Calculated properties

| Crystal | Symmetry | System | Theory | Remark | Result |
|---|---|---|---|---|---|
| isolated He atom on free-standing pristine single-layer 1H-MoS2 | - | - | RPBE-D3(0) on r2SCAN+rVV10 geometries | r2SCAN+rVV10 missed its lab check on the few such cases measured; partly strain, at r2SCAN+rVV10's lattice constant | permeation TS energy (gas-phase reference) 5.52 eV; E_a for membrane permeation (from the physisorbed state) 5.54 eV |
| wurtzite BeO | P63mc | Ga on Be's site, charge +1, no free-carrier scattering, averaged over directions | PBEsol (partly with r2SCAN force constants) + T-matrix and Boltzmann transport | the same calculation in r2SCAN missed its lab check on dopants that give free carriers; the defect's scattering is probably a little low | defect concentration for a 10% reduction in lattice thermal conductivity at room temperature 7e+18 cm^-3; defect concentration for a 50% reduction in lattice thermal conductivity at room temperature 9.4e+19 cm^-3 |
| corundum (Al2O3) | - | Au at an interstitial site, net spin moment: 1 μB for charge 0, 0 μB for charge -1 | HSE | one charge is never the lowest (negative U); one vibration describes it poorly; such values missed their lab check | Huang-Rhys parameter for charge state 0, from the relaxed geometry of charge state -1 59; effective vibrational energy ħΩ of the charge 0 state along the 0/-1 configuration coordinate 24 meV; Huang-Rhys parameter for charge state -1, from the relaxed geometry of charge state 0 34; effective vibrational energy ħΩ of the charge -1 state along the 0/-1 configuration coordinate 35 meV; PL band width W(0 K) for electron capture by the 0 state 0.53 eV; full width at half maximum of the emission band at 0 K for hole capture at charge -1 0.58 eV |
| HfZrO4 | Cmmm, No. 65 | Gd substituting for Hf | DD-RSH-CAM | a lower state may be missing; the carriers may be the host's own; a charge may not be stable; a further charge may be stable; this method missed its lab check | maximum stable charge state 1 e |
| gas-phase reaction SiCl(CH3)3 + Si(NH2)(OSiH3)3 → Si(CH3)3(NH2) + SiCl(OSiH3)3 | - | second reactant: a molecular model of an amino group on oxide; surface modeled: silicon oxynitride | transition-state theory with Eckart tunneling on PW6B95-D3(BJ)//ωB97X-D3(BJ) | not checked against measurements | log10 k_HPL at 100 °C (k in cm³/molecule/s) -27.9; log10 k_HPL at 200 °C (k in cm³/molecule/s) -25.8; log10 k_HPL at 300 °C (k in cm³/molecule/s) -24.3; log10 k_HPL at 400 °C (k in cm³/molecule/s) -23.3 |
| the reaction CO* → C* + O* on Si-terminated C54-TiSi2(111) precovered with 13.2 Si per nm² | - | 1.36 nm² cell | rev-vdW-DF2 | this method missed its lab check on clean surfaces' barriers; the surface itself rearranges; the search may have missed a lower arrangement of the layer; the clean surface's value is doubtful | TS energy shift, covered minus clean surface, gas-referenced -0.10 eV |
| InGaZnO4 | P2/m | Al on Zn's site next to interstitial F, Ga and Zn ordered in rows, charge 0 | r²SCAN | such values missed their lab check | initial-state ΔE_B(O 1s) w.r.t. perfect crystal (one atom at r = 3.2 Å from defect center, 2nd highest value of 3 site types at this r) 0.19 eV; initial-state O 1s BE shift vs. pristine bulk (one atom at 3.2 Å from the defect center, highest-valued of 3 distinct environments there) 0.30 eV; initial-state O 1s core-level binding energy shift relative to the pristine crystal for an atom 3.3 Å from the defect center 0.08 eV; initial-state O 1s core-level binding energy shift relative to the pristine crystal for an atom 3.4 Å from the defect center 0.19 eV; initial-state O 1s core-level binding energy shift relative to the pristine crystal for an atom 4.2 Å from the defect center -0.59 eV; initial-state O 1s core-level binding energy shift relative to the pristine crystal for an atom 5.4 Å from the defect center -0.34 eV |
| gas-phase reaction Cd(NEt2)2 → Cd(NHEt)(NEt2) + C2H4 | - | - | r2SCAN-D4//PBE0-D3(BJ) | not checked against measurements | reaction enthalpy at 298 K 89.7 kJ mol⁻¹ |